Relaxed structures from a DFT study of SiO adsorbed on Si-terminated Mo3Si(110) precovered with 11.8 O per nm²

They can include metastable forms and reference structures, such as a clean host or a free molecule. Learned potentials proposed many of the starting structures, and made any amorphous part.

A slab (Mo48O17Si25), relaxed in rev-vdW-DF2 with the first 32 atoms held:
90
Lattice="11.9807 0 0 -3.9936 11.2955 0 0 0 22.5" pbc="T T F"
Si 5.99 0 6
Si 9.984 1.412 6
Si 1.997 2.824 6
Si 5.99 4.236 6
Si -1.997 5.648 6
Si 1.997 7.06 6
Si 5.99 8.472 6
Si -1.997 9.884 6
Mo 0.499 0.706 6.865
Mo 3.494 0.706 6.865
Mo -0.499 3.53 6.865
Mo 8.486 3.53 6.865
Mo 4.493 6.354 6.865
Mo 7.488 6.354 6.865
Mo 0.499 9.178 6.865
Mo 3.494 9.178 6.865
Mo 7.987 0.706 7.729
Mo 5.99 2.118 7.729
Mo 3.994 3.53 7.729
Mo 1.997 4.942 7.729
Mo 0 6.354 7.729
Mo -1.997 7.766 7.729
Mo 7.987 9.178 7.729
Mo 5.99 10.589 7.729
Mo 1.498 2.118 8.594
Mo 10.483 2.118 8.594
Mo 6.489 4.942 8.594
Mo 9.485 4.942 8.594
Mo 2.496 7.766 8.594
Mo 5.491 7.766 8.594
Mo -1.498 10.589 8.594
Mo 1.498 10.589 8.594
Si 3.959 1.446 9.448
Si 0.026 4.237 9.421
Si 3.986 5.641 9.438
Si 4 9.909 9.441
Si 0.035 0.005 9.505
Si 7.951 2.846 9.488
Si 7.994 7.029 9.53
Si 0.013 8.424 9.471
Mo 9.436 0.662 10.35
Mo 6.472 0.771 10.305
Mo 5.445 3.524 10.321
Mo 2.519 3.574 10.322
Mo -1.464 6.39 10.341
Mo 1.464 6.316 10.366
Mo -2.516 9.107 10.359
Mo 6.535 9.22 10.353
Mo 9.979 3.556 11.021
Mo 4.006 7.769 10.993
Mo 0.007 10.549 11.002
Mo 2.037 9.232 11.13
Mo -0.019 2.114 11.211
Mo 5.955 6.355 11.206
Mo 2.05 0.653 11.303
Mo 7.962 4.941 11.389
Mo 0.354 4.882 12.01
Mo 7.428 2.036 12.1
Mo 4.526 2.063 12.057
Mo 4.426 10.587 12.077
Mo 7.563 10.64 12.108
Mo 3.508 4.996 12.157
Mo -0.453 7.666 12.195
Mo 8.519 7.805 12.192
Si 1.859 2.963 12.752
Si 2.361 7.145 12.788
Si 5.878 8.606 12.854
O 2.609 10.056 13.1
O -2.589 10.949 13.086
O 11.342 1.248 13.15
O 2.784 1.702 13.203
Si 9.941 2.136 13.201
O 7.276 3.822 13.193
O 8.716 5.893 13.195
Si -1.226 10.01 13.238
Si 1.253 11.006 13.221
Si 5.905 4.7 13.335
Si 9.99 4.827 13.287
O 4.598 3.679 13.431
O 8.692 1.063 13.504
O 5.835 1.25 13.488
O -0.663 5.802 13.531
O 7.393 8.959 13.548
O 1.935 4.378 13.597
O 1.096 7.666 13.638
O -1.822 8.487 13.564
Si 4.725 6.869 13.952
O 9.975 3.459 14.258
O 0.012 10.526 14.25
O 5.762 5.705 14.64

A slab (Mo48O17Si25), relaxed in rev-vdW-DF2 with the first 32 atoms held:
90
Lattice="11.9807 0 0 -3.9936 11.2955 0 0 0 22.5" pbc="T T F"
Si 5.99 0 6
Si 9.984 1.412 6
Si 1.997 2.824 6
Si 5.99 4.236 6
Si -1.997 5.648 6
Si 1.997 7.06 6
Si 5.99 8.472 6
Si -1.997 9.884 6
Mo 0.499 0.706 6.865
Mo 3.494 0.706 6.865
Mo -0.499 3.53 6.865
Mo 8.486 3.53 6.865
Mo 4.493 6.354 6.865
Mo 7.488 6.354 6.865
Mo 0.499 9.178 6.865
Mo 3.494 9.178 6.865
Mo 7.987 0.706 7.729
Mo 5.99 2.118 7.729
Mo 3.994 3.53 7.729
Mo 1.997 4.942 7.729
Mo 0 6.354 7.729
Mo -1.997 7.766 7.729
Mo 7.987 9.178 7.729
Mo 5.99 10.589 7.729
Mo 1.498 2.118 8.594
Mo 10.483 2.118 8.594
Mo 6.489 4.942 8.594
Mo 9.485 4.942 8.594
Mo 2.496 7.766 8.594
Mo 5.491 7.766 8.594
Mo -1.498 10.589 8.594
Mo 1.498 10.589 8.594
Si 4.003 1.45 9.441
Si 0.005 8.438 9.435
Si 4.034 9.883 9.424
Si 7.945 11.286 9.433
Si 8.03 2.786 9.466
Si -0.022 4.237 9.454
Si 3.985 5.662 9.474
Si 7.965 7.109 9.477
Mo 6.501 0.772 10.282
Mo 5.476 3.488 10.344
Mo -2.474 9.12 10.304
Mo 9.46 0.632 10.397
Mo 2.555 3.62 10.365
Mo 1.432 6.31 10.431
Mo -1.487 6.376 10.352
Mo 6.531 9.214 10.44
Mo 2.006 0.697 10.992
Mo 7.974 4.968 11.02
Mo 1.993 9.239 11.038
Mo 0.051 2.171 11.111
Mo 3.927 7.787 11.121
Mo -0.022 10.58 11.081
Mo 5.958 6.301 11.181
Mo 9.919 3.505 11.338
Mo 7.433 2.118 12.099
Mo 4.573 2.163 12.129
Mo 0.398 4.754 12.111
Mo -0.704 7.792 12.12
Mo 4.22 10.494 12.088
Mo 7.844 10.692 12.081
Mo 8.567 7.853 12.173
Mo 3.435 5 12.287
Si 10.124 1.174 12.764
Si 1.83 11.279 12.802
Si 1.753 6.971 12.949
Si 5.937 8.603 12.865
O 3.418 7.083 13.025
O 0.615 2.874 13.112
O -1.405 4.505 13.149
O 5.391 5.487 13.107
Si 2.064 2.077 13.166
O 9.193 2.436 13.216
Si 6.743 4.528 13.238
Si 9.234 5.477 13.261
Si -1.641 10.678 13.27
O 7.281 0.453 13.512
O 6.144 2.997 13.524
O 3.315 3.168 13.473
O -2.954 9.652 13.456
O 1.707 5.411 13.604
O -2.082 6.979 13.583
O 7.076 7.777 13.64
O 11.072 0.307 13.745
O 4.933 9.563 13.715
O 0.82 7.989 13.928
Si 0.505 9.691 13.899
O 2.205 0.782 14.221
O 7.987 4.987 14.271

A slab (Mo48O17Si25), relaxed in rev-vdW-DF2 with the first 32 atoms held:
90
Lattice="11.9807 0 0 -3.9936 11.2955 0 0 0 22.5" pbc="T T F"
Si 5.99 0 6
Si 9.984 1.412 6
Si 1.997 2.824 6
Si 5.99 4.236 6
Si -1.997 5.648 6
Si 1.997 7.06 6
Si 5.99 8.472 6
Si -1.997 9.884 6
Mo 0.499 0.706 6.865
Mo 3.494 0.706 6.865
Mo -0.499 3.53 6.865
Mo 8.486 3.53 6.865
Mo 4.493 6.354 6.865
Mo 7.488 6.354 6.865
Mo 0.499 9.178 6.865
Mo 3.494 9.178 6.865
Mo 7.987 0.706 7.729
Mo 5.99 2.118 7.729
Mo 3.994 3.53 7.729
Mo 1.997 4.942 7.729
Mo 0 6.354 7.729
Mo -1.997 7.766 7.729
Mo 7.987 9.178 7.729
Mo 5.99 10.589 7.729
Mo 1.498 2.118 8.594
Mo 10.483 2.118 8.594
Mo 6.489 4.942 8.594
Mo 9.485 4.942 8.594
Mo 2.496 7.766 8.594
Mo 5.491 7.766 8.594
Mo -1.498 10.589 8.594
Mo 1.498 10.589 8.594
Si 0.032 4.236 9.416
Si 3.976 5.651 9.447
Si 0.027 0.011 9.499
Si 3.951 1.439 9.452
Si 7.944 2.844 9.485
Si 7.998 7.033 9.505
Si 0.016 8.432 9.482
Si 3.999 9.908 9.456
Mo 9.417 0.673 10.345
Mo 6.464 0.759 10.3
Mo 5.442 3.519 10.323
Mo 2.526 3.578 10.323
Mo -1.457 6.399 10.342
Mo 6.522 9.229 10.349
Mo 1.471 6.323 10.358
Mo -2.522 9.125 10.365
Mo 9.988 3.554 11.009
Mo 0.013 10.543 11.016
Mo 5.978 6.292 11.138
Mo 4.07 7.775 11.058
Mo -0.015 2.108 11.195
Mo 2.069 9.244 11.155
Mo 2.051 0.637 11.348
Mo 7.961 4.913 11.379
Mo 0.365 4.872 12.005
Mo 4.529 2.05 12.057
Mo 7.424 2.03 12.096
Mo 8.541 7.713 12.131
Mo 7.505 10.688 12.109
Mo 3.51 5.008 12.189
Mo -0.458 7.672 12.206
Mo 4.515 10.631 12.154
Si 1.877 2.959 12.737
Si 2.283 7.125 12.743
Si 6.136 8.442 12.846
O 11.341 1.29 13.122
O 2.632 10.041 13.139
O -2.63 10.936 13.125
O 2.78 1.681 13.2
Si 9.94 2.177 13.198
O 7.278 3.81 13.183
O 8.732 5.876 13.173
Si 1.262 10.971 13.236
Si 5.901 4.682 13.317
Si 10.019 4.826 13.276
Si -1.265 9.99 13.253
O 4.602 3.661 13.444
O 8.682 1.12 13.51
O 5.822 1.23 13.486
O -0.65 5.81 13.53
O 5.981 9.992 13.526
O 1.929 4.358 13.607
O -1.88 8.474 13.577
O 1.087 7.679 13.668
Si 4.718 6.875 13.919
O -0.005 10.504 14.245
O 9.988 3.479 14.271
O 5.784 5.718 14.591

A slab (Mo48O17Si25), relaxed in rev-vdW-DF2 with the first 32 atoms held:
90
Lattice="11.9807 0 0 -3.9936 11.2955 0 0 0 22.5" pbc="T T F"
Si 5.99 0 6
Si 9.984 1.412 6
Si 1.997 2.824 6
Si 5.99 4.236 6
Si -1.997 5.648 6
Si 1.997 7.06 6
Si 5.99 8.472 6
Si -1.997 9.884 6
Mo 0.499 0.706 6.865
Mo 3.494 0.706 6.865
Mo -0.499 3.53 6.865
Mo 8.486 3.53 6.865
Mo 4.493 6.354 6.865
Mo 7.488 6.354 6.865
Mo 0.499 9.178 6.865
Mo 3.494 9.178 6.865
Mo 7.987 0.706 7.729
Mo 5.99 2.118 7.729
Mo 3.994 3.53 7.729
Mo 1.997 4.942 7.729
Mo 0 6.354 7.729
Mo -1.997 7.766 7.729
Mo 7.987 9.178 7.729
Mo 5.99 10.589 7.729
Mo 1.498 2.118 8.594
Mo 10.483 2.118 8.594
Mo 6.489 4.942 8.594
Mo 9.485 4.942 8.594
Mo 2.496 7.766 8.594
Mo 5.491 7.766 8.594
Mo -1.498 10.589 8.594
Mo 1.498 10.589 8.594
Si 0.043 4.221 9.447
Si 0 8.432 9.428
Si 0.023 0.016 9.462
Si 3.971 1.44 9.455
Si 7.927 2.813 9.485
Si 4.039 5.64 9.51
Si 7.952 7.056 9.472
Si 3.989 9.89 9.473
Mo 9.416 0.694 10.315
Mo 1.498 6.306 10.265
Mo -1.443 6.387 10.313
Mo -2.528 9.11 10.325
Mo 6.487 0.734 10.354
Mo 5.475 3.511 10.43
Mo 2.541 3.575 10.367
Mo 6.513 9.252 10.366
Mo 9.982 3.519 11.001
Mo -0.05 10.493 11.003
Mo 8.034 4.956 11.148
Mo 4.022 7.806 11.149
Mo 1.973 9.163 11.145
Mo -0.008 2.104 11.185
Mo 2.004 0.575 11.313
Mo 6.024 6.39 11.364
Mo 4.503 1.869 12.078
Mo 0.488 5.004 12.062
Mo 8.546 7.639 12.064
Mo 7.481 10.733 12.098
Mo 7.464 2.052 12.201
Mo -0.494 7.555 12.153
Mo 3.401 4.927 12.324
Mo 4.577 10.847 12.25
Si 1.842 2.86 12.719
Si 2.064 7.052 12.776
Si 5.797 8.633 12.855
Si 5.848 4.047 13.044
O 11.403 1.337 13.143
O 2.713 1.538 13.149
O 5.243 5.601 13.129
O 8.64 5.706 13.056
O -2.701 10.844 13.121
Si 10.012 2.235 13.244
Si 10.015 4.808 13.242
O 6.84 7.415 13.204
Si -1.345 9.896 13.188
Si 1.215 10.738 13.212
O 5.786 0.974 13.511
O 4.386 3.405 13.527
O -1.929 8.363 13.493
Si 3.168 9.108 13.505
O 8.789 1.147 13.589
O -0.743 5.889 13.553
O 6.194 10.052 13.625
O 7.136 3.417 13.745
O 1.844 4.224 13.656
O -0.089 10.318 14.217
O 10.064 3.522 14.31
O 2.465 7.769 14.27

A slab (Mo48O17Si25), relaxed in rev-vdW-DF2 with the first 32 atoms held:
90
Lattice="11.9807 0 0 -3.9936 11.2955 0 0 0 22.5" pbc="T T F"
Si 5.99 0 6
Si 9.984 1.412 6
Si 1.997 2.824 6
Si 5.99 4.236 6
Si -1.997 5.648 6
Si 1.997 7.06 6
Si 5.99 8.472 6
Si -1.997 9.884 6
Mo 0.499 0.706 6.865
Mo 3.494 0.706 6.865
Mo -0.499 3.53 6.865
Mo 8.486 3.53 6.865
Mo 4.493 6.354 6.865
Mo 7.488 6.354 6.865
Mo 0.499 9.178 6.865
Mo 3.494 9.178 6.865
Mo 7.987 0.706 7.729
Mo 5.99 2.118 7.729
Mo 3.994 3.53 7.729
Mo 1.997 4.942 7.729
Mo 0 6.354 7.729
Mo -1.997 7.766 7.729
Mo 7.987 9.178 7.729
Mo 5.99 10.589 7.729
Mo 1.498 2.118 8.594
Mo 10.483 2.118 8.594
Mo 6.489 4.942 8.594
Mo 9.485 4.942 8.594
Mo 2.496 7.766 8.594
Mo 5.491 7.766 8.594
Mo -1.498 10.589 8.594
Mo 1.498 10.589 8.594
Si 3.953 1.427 9.442
Si 0.034 4.234 9.44
Si 0.034 0.031 9.483
Si 7.936 2.827 9.455
Si 4.021 5.672 9.456
Si 7.998 7.059 9.474
Si 0.021 8.434 9.48
Si 3.959 9.891 9.505
Mo 6.482 0.748 10.318
Mo 9.405 0.675 10.35
Mo 5.465 3.502 10.29
Mo 2.522 3.566 10.311
Mo 1.493 6.325 10.324
Mo -1.503 6.38 10.312
Mo 6.514 9.283 10.342
Mo -2.527 9.149 10.358
Mo 9.959 3.506 11.001
Mo 0.006 10.553 11.042
Mo 6.079 6.366 11.125
Mo -0.026 2.102 11.17
Mo 4.001 7.79 11.167
Mo 2.04 0.684 11.373
Mo 8.011 4.878 11.354
Mo 2 9.169 11.387
Mo 4.524 2.023 12.018
Mo 0.444 4.914 11.991
Mo 3.609 5.058 12.042
Mo 7.444 2.054 12.122
Mo -0.591 7.741 12.085
Mo 8.538 7.67 12.108
Mo 7.491 10.723 12.137
Mo 4.504 10.737 12.226
Si 5.968 8.616 12.703
Si 1.979 3.152 12.812
Si 5.725 4.265 12.764
O 11.382 1.335 13.121
O 2.775 1.715 13.148
O 8.803 5.827 13.105
O 3.604 6.952 13.062
O -2.647 10.968 13.149
Si 9.989 2.235 13.213
Si 10.142 4.866 13.243
O 6.641 7.212 13.186
O 1.204 8.101 13.155
O 2.64 10.186 13.2
O 7.231 3.845 13.261
Si -1.281 10.031 13.267
Si 1.224 11.056 13.303
Si 1.982 6.674 13.354
O 8.721 1.185 13.547
O -0.602 5.946 13.531
O 5.74 1.326 13.569
O -1.879 8.503 13.572
O 6.031 9.987 13.633
O 10.076 3.545 14.273
O -0.038 10.538 14.289
Si 2.625 4.489 14.802
O 1.964 6.034 14.886

A slab (Mo48O16Si24), relaxed in rev-vdW-DF2 with the first 32 atoms held:
88
Lattice="11.9807 0 0 -3.9936 11.2955 0 0 0 22.5" pbc="T T F"
Si 5.99 0 6
Si 9.984 1.412 6
Si 1.997 2.824 6
Si 5.99 4.236 6
Si -1.997 5.648 6
Si 1.997 7.06 6
Si 5.99 8.472 6
Si -1.997 9.884 6
Mo 0.499 0.706 6.865
Mo 3.494 0.706 6.865
Mo -0.499 3.53 6.865
Mo 8.486 3.53 6.865
Mo 4.493 6.354 6.865
Mo 7.488 6.354 6.865
Mo 0.499 9.178 6.865
Mo 3.494 9.178 6.865
Mo 7.987 0.706 7.729
Mo 5.99 2.118 7.729
Mo 3.994 3.53 7.729
Mo 1.997 4.942 7.729
Mo 0 6.354 7.729
Mo -1.997 7.766 7.729
Mo 7.987 9.178 7.729
Mo 5.99 10.589 7.729
Mo 1.498 2.118 8.594
Mo 10.483 2.118 8.594
Mo 6.489 4.942 8.594
Mo 9.485 4.942 8.594
Mo 2.496 7.766 8.594
Mo 5.491 7.766 8.594
Mo -1.498 10.589 8.594
Mo 1.498 10.589 8.594
Si 0.025 4.225 9.423
Si 0.036 0.011 9.5
Si 3.959 1.446 9.457
Si 7.951 2.842 9.488
Si 3.97 5.653 9.45
Si 7.997 7.042 9.511
Si 0.003 8.432 9.461
Si 4.004 9.883 9.458
Mo 6.482 0.771 10.317
Mo 5.439 3.518 10.327
Mo 2.508 3.584 10.344
Mo 1.44 6.325 10.327
Mo -1.469 6.388 10.338
Mo 6.547 9.224 10.321
Mo 9.433 0.653 10.353
Mo -2.513 9.114 10.359
Mo 9.998 3.536 11.024
Mo 0.013 10.553 11.008
Mo 4.015 7.736 11.134
Mo 2.024 9.223 11.12
Mo -0.022 2.085 11.226
Mo 5.978 6.333 11.154
Mo 2.045 0.643 11.299
Mo 8.052 4.958 11.336
Mo 0.365 4.891 12.015
Mo 7.441 2.019 12.129
Mo 4.511 2.077 12.102
Mo 4.402 10.569 12.082
Mo 7.557 10.601 12.124
Mo 3.401 4.995 12.19
Mo -0.48 7.689 12.194
Mo 8.529 7.807 12.19
Si 2.152 7.106 12.715
Si 5.912 8.534 12.731
Si 1.837 2.926 12.76
Si 5.884 4.456 12.801
O 2.606 10.049 13.101
O -2.594 10.942 13.088
O 11.346 1.222 13.173
O 2.79 1.691 13.232
Si 9.95 2.112 13.22
O 8.732 5.885 13.176
Si 1.248 10.999 13.23
O 7.307 3.798 13.254
Si 9.995 4.814 13.294
Si -1.232 10.006 13.25
O 8.699 1.049 13.527
O 5.828 1.242 13.513
O 4.573 3.791 13.546
O -0.665 5.79 13.537
O 1.872 4.336 13.618
O -1.847 8.488 13.575
O 7.32 8.893 13.586
O 1.012 7.722 13.676
O 9.985 3.445 14.261
O 0.004 10.524 14.259
